First-principles data

## PX-phase PbTiO3, Ti_Pb defect
DD-RSH-CAM results
remark: further charges may be stable
transition level ε(2+/1+) measured down from the CBM: 1.52 eV

## Ba3P6O6N8 in P-3, no. 147, Mn_Ba defect, crystallographic site 2d, x/a = 1/3, y/b = 2/3, z/c = 0.11
r2SCAN with HSE06 band edges results
remark: further charges may be stable
transition level ε(1−/3−) measured down from the CBM: 0.70 eV

## zinc titanium fluoride ZnTiF6 in R-3, no. 148, H_i defect
DD-RSH-CAM results
transition level ε(1+/0) measured down from the CBM: 2.40 eV
transition level ε(0/1−) measured down from the CBM: 0.81 eV

## strontium niobium oxide SrNb4O11 in P6322, no. 182, Va_O defect, site multiplicity 12, Wyckoff letter i, coordinates 0.06, 0.44, 0.65
r2SCAN with HSE06 band edges results
remark: further charges may be stable
transition level ε(2+/1+) measured down from the CBM: 0.30 eV

## spinel ZnGa2O4, O_i defect
r2SCAN with HSE06 band edges results
transition level ε(1−/2−) measured down from the CBM: 0.11 eV

## lithium tantalum niobium oxide Li4TaNb3O12 in R3, no. 146, Va_O defect, at (0.01, 0.38, 0.47) on the 9b Wyckoff position
r2SCAN with HSE06 band edges results
remark: further charges may be stable
transition level ε(2+/1+) measured down from the CBM: 0.79 eV
transition level ε(1+/0) measured down from the CBM: 0.54 eV

## Ca4Nb2O9 in P21/c, O vacancy, site 4e at 0.48 0.21 0.22
r2SCAN with HSE06 band edges results
remark: further charges may be stable
transition level ε(2+/1+) measured down from the CBM: 1.01 eV
transition level ε(1+/0) measured down from the CBM: 0.53 eV

## Lu3B5O12 in Pmna, no. 53, Zr_Lu defect, 4e Wyckoff site, (x, y, z) = (0.13, 0, 0)
r2SCAN with HSE06 band edges results
transition level ε(0/1−) measured down from the CBM: 0.22 eV

## schafarzikite-type MgSb2O4, F_O defect, 8h site at (0.13, 0.4, 0)
r2SCAN with HSE06 band edges results
transition level ε(0/1−) measured down from the CBM: 0.17 eV

## PbCl2-type CaF2, Sc_Ca defect
r2SCAN with HSE06 band edges results
transition level ε(1−/2−) measured down from the CBM: 0.15 eV

## potassium sodium thorium oxide K3NaTh2O6 in C2/c, no. 15, Th_Na defect
r2SCAN with HSE06 band edges results
transition level ε(0/1−) measured down from the CBM: 0.08 eV

## AgAlGe2O6 in C2/c, Si on Al's site
r2SCAN with HSE06 band edges results
remark: further charges may be stable
transition level ε(1+/1−) measured down from the CBM: 0.21 eV